First-principles data

r2SCAN+rVV10 predicts that the reaction O-H* + O-AlMe(OiPr)* → (O)2Al(OiPr)* + CH4 (later ligand exchange; following O-H* + AlMe2(OiPr) → O-AlMe(OiPr)* + CH4; the grafted Al is bonded to two O of the surface) on amorphous InGaZnO<sub>4</sub> with a surface OH concentration of 6.9 per nm² (periodic surface cell, 1.16 nm²) (remark: this method missed its lab check on barriers; one patch of a glass that a learned potential made) has an E<sub>act</sub> of 2.15 eV and a reverse barrier from an intermediate of 1.95 eV.